First-principles data

We ran r²SCAN on tetragonal Ba2Au4Ga3Ge (P-4m2) and found that its minimum gold–gallium bond distance d_min is 2.65 angstrom, its minimum gold–germanium bond distance d_min is 2.69 angstrom and its minimum barium–gallium bond distance d_min is 3.46 angstrom.
When AuIBr (P-1) is calculated with r²SCAN+rVV10, the abs(CQ) for Br is 252 MHz and the highest nuclear quadrupole resonance frequency of bromine is 144 MHz.
When rhombohedral BaRh12P6 (R-3m) is calculated with r²SCAN, the Bader partial charge averaged over Ba sites is 1.40 e, the Bader partial charge averaged over Rh sites is -0.11 e and the Bader partial charge averaged over P sites is -0.01 e.
We ran r²SCAN+rVV10 on monoclinic Ba6Bi2NSe (P2_1/c) and found that its net magnetization is 0.09 μB/atom.
When rhombohedral SrMg2Zn2Ge2 (R-3m) is calculated with r²SCAN, the volume is 20.6 Å³ per atom.
We ran r²SCAN+U on triclinic RbFeP3O9 (P1) and found that its effective electron mass at 10° to the [11−1] direction is 28 m0.
We ran r²SCAN on monoclinic La2NiGa3 (Cm) and found that its σ_abs/V for a small spherical nanoparticle in water at λ = 400–700 nm is 13 μm²/μm³ and its σ_abs/V for a small spherical nanoparticle in water at λ = 700–1350 nm is 4.8 μm²/μm³.
When rhombohedral ScZr2Co9 (R-3m) is calculated with r²SCAN, the ρλ along the worst axis is 18.5 ×10⁻¹⁶ Ω m² and the current spin polarization is 57 %.
When NiRh4 (R-3m) is calculated with r²SCAN, the ΔEf is 0.03 eV per atom.
We ran r²SCAN+rVV10 on monoclinic Zr2TeSe3 (C2/m) and found that its elastic tensor component C44 is 35.7 GPa, its elastic tensor component C55 is 24.4 GPa, its elastic tensor component C66 is 14.9 GPa, its elastic tensor component C15 is -7.1 GPa, its elastic tensor component C25 is -4.3 GPa and its elastic tensor component C35 is -24.9 GPa.
We ran r²SCAN+rVV10 on triclinic C9H10BrNO4S (P-1) and found that its minimum hydrogen–nitrogen bond distance d_min is 1.02 angstrom, its minimum carbon–hydrogen bond distance d_min is 1.08 angstrom, its minimum carbon–oxygen bond distance d_min is 1.21 angstrom, its smallest carbon–carbon separation d_min is 1.39 angstrom, its minimum oxygen–sulfur bond distance d_min is 1.44 angstrom and its minimum carbon–bromine bond distance d_min is 1.90 angstrom.
When monoclinic Ba2NpVS6 (C2/m) is calculated with r²SCAN, the ΔEf is -1.85 eV per atom.
We ran r²SCAN+U on NaFe2F6 (P42nm) and found that its distance to the convex hull is 2 meV atom⁻¹ and its mass per unit volume is 3.69 g/cc.
We ran r²SCAN+rVV10 on monoclinic Y6P2Te3S (C2/m) and found that its colour parameter L* is 60, its a* is 3, its b* value is 5 and its colour coordinate C* (CIELAB) is 6.
We ran r²SCAN on La3AuGe2 (Pnma) and found that its saturation magnetisation μ_0M_s is 0.12 T and its degree of spin polarisation at the Fermi energy is 37 %.
We ran r²SCAN+rVV10 on cubic Cs2LiAcCl6 (Fm-3m) and found that its Cl 3p-band center vs. VBM (occupied states) is -0.90 eV.
When the 119Sn Mössbauer spectrum of tetragonal Sr2MgCu3Sn4 (P-4m2) is calculated with r²SCAN, the average isomer shift relative to CaSnO3 or SnO2 is 1.96 mm/s.
We ran HSE on NaBaCrF6 (P312) and found that its theoretical min. direct gap is 5.99 eV.
When tetragonal BaSr2Au2 (P4/mbm) is calculated with r²SCAN, the electric field gradient Vzz at Ba is 5.57 ×10²¹ V/m², the η of the EFG at Ba is 0.00, the abs(CQ) for Ba is 31.8 MHz, the highest nuclear quadrupole resonance frequency of barium is 15.9 MHz, the electric field gradient Vzz at Sr is 4.16 ×10²¹ V/m² and the η of the EFG at Sr is 0.14.
We ran r²SCAN on rhombohedral K2TlPu3O12 (R-3m) and found that its ΔEf is -2.23 eV per atom.
When ScAu3Al (C2/m) is calculated with r²SCAN, the N(EF) including spin-orbit coupling is 0.23 per eV per atom.
When monoclinic V2Mo2Al (C2/m) is calculated with r²SCAN, the average Bader volume of V is 12.3 Å³, the average Bader volume of Mo is 17.5 Å³ and the average Bader volume of Al is 13.4 Å³.
When orthorhombic Cu6AlSn (Pmm2) is calculated with r²SCAN, the width of the hyperbolic region is 0.00 eV and the mean ε2 over 800–2500 nm (interband only, no Drude term) is 15.
When tetragonal LaY2Al2 (P4/mbm) is calculated with r²SCAN, the La 5d electron count per atom (filled states) is 2.4, the band center ε_5d − EF of occupied La states is -1.00 eV, the La 4f electron count per atom (filled states) is 0.1, the band center ε_4f − EF of occupied La states is -0.63 eV, the Y 4d electron count per atom (filled states) is 2.0 and the band center ε_4d − EF of occupied Y states is -1.28 eV.